First-principles data

formula	space group	case	method	remark	result
monoclinic HfO2	P21/c	Lu on Hf's site next to S on O's site, charge +3, on the O site with 3 Hf at 2.04 to 2.14 Å, atom: S with 2 O at 1.58 to 1.61 Å, 3 Hf at 2.44 to 3.08 Å and 1 Lu at 2.79 Å, part of the defect	PBEsol ΔSCF on r2SCAN geometries	such values missed their lab check, which had only other elements	core-level S 2p binding-energy shift (relative to S on O's site at charge 0) 5.74 eV
non-crystalline In–Ga–Zn oxide with [In]:[Ga]:[Zn] = 2:1:1	-	In atom (bonded to 5 O; 3.91 Å from the defect) at an O vacancy holding two H (charge +2; as one H on metal and a hydroxyl; the missing O was bonded to 1 In, 2 Ga and 1 Zn; nearest metals Ga at 1.7 Å, Zn at 2.0 Å, In at 2.2 Å, Ga at 2.9 Å and In at 3.8 Å)	HSE06 on r2SCAN geometries	such values missed their lab check, which had only other elements; a learned potential made the glass	quadrupole coupling C_Q of ¹¹⁵In -221 MHz
m-zirconium(IV) oxide	-	zirconium-site beryllium, charge -1, spin 1/2, about C1 symmetry, nucleus: Be with 3 O at 1.53 to 1.57 Å and 1 Zr at 2.61 Å, part of the defect, 3.27 Å from the atom with the most spin	DFT-HSE06	this charge is never the stable one	isotropic ⁹Be hyperfine coupling a 0.12 MHz; axial ⁹Be hyperfine coupling b (A∥ = a + 2b) -0.25 MHz; quadrupole coupling eQVzz/h of ⁹Be 2.04 MHz; field-gradient asymmetry η 0.25; net spin on the atom (in its Voronoi cell) 0.000 electrons
α-Al2O3	R-3c	interstitial Al, net spin 0 μB at charge -1 and 1 μB at charge -2, in a metastable form at charge -1	DD-r2SCAN	a lower electronic state was found; from an extrapolated curve; such values missed their lab check	relaxation energy (charge -2, from the geometry of charge -1) 2.74 eV; Huang Rhys factor (charge -2, from the geometry of charge -1) 49
non-crystalline In–Ga–Zn oxide with [In]:[Ga]:[Zn] = 3:2:1	-	O atom (bonded to 1 In and 2 Ga; 1.90 Å from the defect) at an O vacancy holding two H (charge +2; as one H on metal and a hydroxyl; the missing O was bonded to 2 In and 2 Ga; nearest metals Ga at 1.7 Å, In at 2.3 Å, In at 2.4 Å, Ga at 2.6 Å and In at 3.5 Å)	DFT-r2SCAN	not checked against measurements; a learned potential made the glass; without the cell's charged background, about 0.2 eV higher per unit of positive charge; with the core hole its sign may differ	initial-state O 1s binding-energy shift (relative to its element's mean in the defect-free film) 0.39 eV; initial-state O 1s binding-energy shift (relative to the same atom without the defect) 0.44 eV
non-crystalline In–Ga–Zn oxide with [In]:[Ga]:[Zn] = 1:3:6	-	O atom (bonded to 4 Zn; 3.26 Å from the defect) at an O vacancy holding one H (charge +1; as H on metal; the missing O was bonded to 1 Ga and 3 Zn; nearest metals Zn at 1.8 Å, Zn at 1.8 Å, Zn at 2.7 Å, Zn at 2.9 Å and Ga at 2.9 Å)	LAK on r2SCAN geometries	such values missed their lab check; a learned potential made the glass; includes a lasting rearrangement of the glass	quadrupole coupling C_Q of ¹⁷O -1.47 MHz
a Ga dangling bond (backed by three N) near the interface of Si3N4 on the polar faces of Al0.25Ga0.75N	-	0.6 Å into the Al0.25Ga0.75N from interface 1, the metal face, (0001), of Al0.25Ga0.75N against Si3N4, total charge 0, reaction: Ga-H → bare Ga + H on a nearby anion	HISS	one path at one site in one model; a route with other bond changes is lower; the products have a lower arrangement; not checked against measurements	reverse barrier 0.94 eV
SiCl₄ adsorbate on Ni/Si-terminated NiSi(111) with a preadsorbed Me-amd density of 1.9 nm⁻²	-	1.54 nm² cell, Me-amd: N,N'-dimethylacetamidinate	optB88-vdW//rev-vdW-DF2	the same calculation in rev-vdW-DF2 missed its lab check on clean surfaces; the search may have missed a lower arrangement of the layer; the clean surface's cell may differ in width	change in adsorption energy from the clean surface (positive if weaker) -0.20 eV
gas-phase insertion TaH3Cp2 + SiH2 → TaH2(SiH3)Cp2	-	-	transition-state theory with Eckart tunneling on PBE0-D3(BJ)//ωB97X-D3(BJ)	the same calculation in ωB97M-V missed its lab check on rates; in ωB97M-V at 300 °C it's limited by collisions, so only an upper bound; overstated, as the saddle lies below the reactants; may be far slower at low pressure	log10 of the rate constant in cm³ molecule⁻¹ s⁻¹ (100 °C, high-pressure limit) -9.4; log10 of the rate constant in cm³ molecule⁻¹ s⁻¹ (200 °C, high-pressure limit) -9.3; log10 of the rate constant in cm³ molecule⁻¹ s⁻¹ (300 °C, high-pressure limit) -9.3; log10 of the rate constant in cm³ molecule⁻¹ s⁻¹ (400 °C, high-pressure limit) -9.2
zinc-blende aluminium arsenide	-	aluminum-site silicon neighboring a vacant arsenic site, charge 0, atom: Al with 3 As at 2.47 to 2.52 Å, 2.1 Å from the defect	r2SCAN ΔSCF	such values missed their lab check, which had only other elements; one k-point can split like atoms by about 0.3 eV	core-level Al 2p binding-energy shift (relative to the perfect crystal) 0.04 eV; initial-state part of the Al 2p shift (relative to the perfect crystal) 0.48 eV; final-state (screening) part of the Al 2p shift (relative to the perfect crystal) -0.44 eV
wurtzite aluminium nitride	P6₃mc	aluminum-site platinum, charge -2, spin 1/2, about C1 symmetry, nucleus: Pt with 3 N at 2.06 to 2.18 Å, part of the defect and with the most spin	DFT-HSE06	transition-metal guests' couplings missed their lab check; much of the isotropic part may be the PAW potential's error; the orbital term is left out, and may be large	isotropic ¹⁹⁵Pt hyperfine coupling a -866 MHz
fluorinated bixbyite Y₂O₃(111) with a bridging fluorine density of 3.1 × 10¹⁴ cm⁻²	-	Si atom (in C3H9Si; bonded to 3 C, and to O of the surface) of reacted SiMe3Cl (split into C3H9Si (on O) and Cl (on Y)), adsorption density 0.52 nm⁻²	PBEsol ΔSCF on r2SCAN+rVV10 geometries	not checked against measurements; other products may be lower	core-level Si 2p3/2 binding-energy shift (relative to Si bonded to 3 C and Cl in gaseous SiMe3Cl) -1.08 eV
reaction Ru(CH2CHCH2)2(cod)* → Ru(CH2CHCH2)(CH2CCH2)(cod)* + H* on Ru(0001) precovered with 7.5 CO per nm²	-	1.59 nm² cell, cod: 1,5-cyclooctadiene	r2SCAN+rVV10//rev-vdW-DF2	the same calculation in rev-vdW-DF2 missed its lab check on clean surfaces' barriers	activation barrier from the adsorbed reactant 0.57 eV
cubic diamond (carbon)	-	substitutional aluminum neighboring substitutional magnesium, charge +1, spin 1, about C3v symmetry, nucleus: C with 4 C at 1.53 to 1.55 Å, 2.38 Å from the atom with the most spin, mean of 3 alike	r2SCAN on HSE06 geometries	-	net spin on the atom (in its Voronoi cell) 0.033 electrons
the reaction MoHCp(CO)3* → MoH(CO)3* + (Cp)* on Mo(110) precovered with 9.1 NH per nm²	-	1.75 nm² cell	harmonic transition-state theory on r2SCAN+rVV10//rev-vdW-DF2	the same calculation in rev-vdW-DF2 missed its lab check on clean surfaces' barriers; an adsorbed state may be short-lived; it may split as it lands; the layer has a lower arrangement that the search missed; the barrier may be far too high, as the path may not begin at the reactant's lowest pose; only an estimate, as no saddle converged; may be too fast, as any rise to the separated fragments isn't counted	log10 of the forward rate constant in s⁻¹ (200 °C) -18.5; log10 of the forward rate constant in s⁻¹ (300 °C) -12.7; log10 of the forward rate constant in s⁻¹ (400 °C) -8.5
amorphous GeS2	-	reaction S-S + H2 → S-H + H-S of one molecule with one S-S bond, at the bond with the lowest transition state found	PBE0-D3(BJ) on r2SCAN+rVV10 geometries	barely checked against measurements; a learned potential made the glass; probably about 0.2 eV too low, to judge by coupled cluster on molecules	activation barrier (from the molecule's lowest state beside the bond) 2.24 eV
rhombohedral lanthanum aluminium oxide	R3̄c	lanthanum-site gallium	DFT-r2SCAN	-	unpaired electrons (charge +2) 0.0; unpaired electrons (charge +1) 1; unpaired electrons (charge 0) 0.0; unpaired electrons (charge -2) 0.0
non-crystalline In–Ga–Zn oxide with [In]:[Ga]:[Zn] = 10:1:1	-	Ga atom (bonded to 4 O; 3.18 Å from the defect) at interstitial H (charge -1; as H on metal; nearest metals In at 1.8 Å, In at 2.8 Å, Zn at 2.9 Å, Ga at 3.2 Å and In at 3.2 Å)	DFT-r2SCAN	not checked against measurements; a learned potential made the glass; usually not the lowest form at this charge; includes a lasting rearrangement of the glass; without the cell's charged background, about 0.2 eV higher per unit of positive charge; with the core hole its sign may differ	initial-state Ga 1s binding-energy shift (relative to its element's mean in the defect-free film) -0.33 eV; initial-state Ga 1s binding-energy shift (relative to the same atom without the defect) -0.21 eV
amorphous Ga-Zn oxide (Ga:Zn = 1:5)	-	Zn atom (bonded to 4 O; 3.63 Å from the defect) at an O vacancy holding one H (charge +1; as H on metal; the missing O was bonded to 5 Zn; nearest metals Zn at 1.9 Å, Zn at 2.3 Å, Zn at 2.3 Å, Zn at 2.4 Å and Zn at 2.7 Å)	LAK on r2SCAN geometries	such values missed their lab check; a learned potential made the glass	quadrupole coupling C_Q of ⁶⁷Zn -11.3 MHz
the gas-phase ion-pair formation e⁻ + NbCl5(NH3) → NbCl4(NH3)⁺ + Cl⁻ + e⁻	-	-	CCSD(T)//ωB97X-D3(BJ)	not checked against measurements	thermochemical threshold energy at 0 K 6.78 eV
Al–N bond cleavage in Al(NH₂)₂(NH₃)-NHAl(NH₂)₂(NH₃) (a cluster model of AlN) by F⁻ in aqueous solution	-	3 additional explicit water molecules, 1 M etchant, pathway in which the metal first binds the incoming group	ωB97M-V/SMD//B3LYP-D4	this method missed its lab check; the metal has fewer neighbors than in many solids, so may react far more easily than its film; the metal may hold too few waters; ωB97M-V's barriers on metals are below measured ones; forms with a further bridge, which can be much lower, were left out	Gibbs energy barrier at 25 °C (largest rise from the reactants or any minimum reached first) 63.2 kJ/mol; log10 of the Eyring rate per bond in s⁻¹ (25 °C, 1 mol/L of etchant) 1.7
gaseous CCl3Br	-	name: bromotrichloromethane	binary-encounter-Bethe (BEB) theory on G0W0 levels//ωB97X-D3(BJ)	not checked against measurements	electron-impact ionization rate coefficient (Maxwellian electrons, kT = 2 eV) 3.1e-16 m³/s; electron-impact ionization rate coefficient (Maxwellian electrons, kT = 3 eV) 3e-15 m³/s; electron-impact ionization rate coefficient (Maxwellian electrons, kT = 5 eV) 2.1e-14 m³/s; electron-impact ionization rate coefficient (Maxwellian electrons, kT = 10 eV) 1.1e-13 m³/s
4H-carborundum	-	silicon-site lanthanum, 4H, Si(k) site, neutral charge state, 1 unpaired electron	PBEsol (partly with r2SCAN force constants) + T-matrix	not checked against measurements; leaves out scattering by the defect's spin or reorientation; from a small supercell, whose images affect the defect strongly; the force constants are rough; sensitive to a small gap between the defect's levels	lowest resonant phonon-scattering frequency (sharp or broad, from the scattering phase shifts) 2.2 THz
OH-terminated α-cristobalite SiO₂(101), 4.9 single SiOH/nm²	-	reaction O-Sb(OEt)2* → O-Sb(OH)(OEt)* + CH2=CH2 (alkene elimination; following O-H* + Sb(OEt)3 → O-Sb(OEt)2* + EtOH; the grafted Sb is bonded to one O of the surface), 1.63 nm² supercell	ωB97M-V//r2SCAN+rVV10	not checked against measurements	activation barrier 2.49 eV; reverse barrier (from the adsorbed products) 1.68 eV
zinc-blende InP	F-43m	C on P's site next to C on P's site, charge +1, spin 1/2, about Cs symmetry, nucleus: In with 1 C at 2.35 Å, 2 P at 2.61 Å and 1 In at 3.08 Å, 3.75 Å from the atom with the most spin	PBEsol on HSE06 geometries	this charge is never the stable one; the isotropic part lacks core polarization	isotropic ¹¹⁵In hyperfine coupling a 959 MHz; axial ¹¹⁵In hyperfine coupling b (A∥ = a + 2b) 22.9 MHz
reaction Rh(cyclo[CH2CHCHCHCHCH])(EtCp)* → Rh(EtCp)* + cyclo[CH2CHCHCHCHCH]* on Rh(100)	-	-	harmonic transition-state theory on rev-vdW-DF2	this method missed its lab check on barriers; the barrier may be far too high, as the path may not begin at the reactant's lowest pose	log10 of the backward rate constant in s⁻¹ (300 °C, per site at unit coverages) 6.6
ZnO (hexagonal, P63mc) with 6.25% V occupancy on the Zn site (2.6×10²¹ cm⁻³)	-	periodic dopants in the neutral charge state, lattice vectors of the r2SCAN-relaxed undoped host, spin-orbit effects omitted	LAK on r2SCAN geometries	not checked against measurements	calculated mean energy of the majority-spin V d level in the gap (above the valence band edge) 1.26 eV; calculated bottom of the majority-spin V d level in the gap (above the valence band edge) 1.20 eV; calculated top of the majority-spin V d level in the gap (above the valence band edge) 1.35 eV; filling of the majority-spin V d level in the gap 100 %; share on V of the majority-spin V d level in the gap 80 %
a-Ga₂O₃	-	Ga atom (bonded to 5 O; 3.25 Å from the defect) at interstitial H (charge -1; as H on metal; nearest metals Ga at 1.6 Å, Ga at 2.5 Å, Ga at 3.0 Å, Ga at 3.2 Å and Ga at 3.3 Å)	LAK on r2SCAN geometries	such values missed their lab check; a learned potential made the glass; usually not the lowest form at this charge; includes a lasting rearrangement of the glass	quadrupole coupling C_Q of ⁷¹Ga 14.6 MHz
Ga on As's site near the interface of Al2O3 on As-terminated GaAs(001)	-	9.4 Å into the GaAs from interface 2, the lower As-terminated (001) face of GaAs against Al2O3, at a site bonded to 4 Ga	DFT-HSE06	one site in one model; not converged with the cell's size; this method missed its lab check	transition level above valence band of amorphous Al2O3 (-1/-2) 4.44 eV; transition level below conduction band of amorphous Al2O3 (-1/-2) 1.00 eV
initially bare GaN(10-10), after replacing 2 N by 3 O at 4.1 places per nm²	-	reaction 2 N(surface) + 3 H2O(g) → 3 O(surface) + 2 NH3(g), 0.99 nm² supercell	HSE06//r2SCAN+rVV10	not checked against measurements	mean reaction energy (from zero up to this coverage) -2.69 eV; mean reaction energy (from 3.0 per nm² up to this coverage) -2.54 eV
amorphous In2O3	-	O atom (bonded to 3 In; to 4 In without the defect; 1.90 Å from the defect) at an O vacancy (charge +2; the missing O was bonded to 4 In; nearest metals In at 2.3 Å, In at 2.5 Å, In at 2.5 Å, In at 2.7 Å and In at 3.7 Å)	LAK on r2SCAN geometries	such values missed their lab check; a learned potential made the glass	quadrupole coupling C_Q of ¹⁷O 5.12 MHz
polar orthorhombic (Pca21) ZrO₂ with La on 6.25% of the cation sites and compensating vacancies on 1.56% of the O sites	-	(111) film under 0% biaxial strain, one quasirandom Zr₃₀La₂O₆₃ supercell, lowest of the unconstrained polarization-reversal paths found, 32 f.u. reversed	HSE06 on r2SCAN+rVV10 geometries	-	calculated band gap (at the transition state) 5.17 eV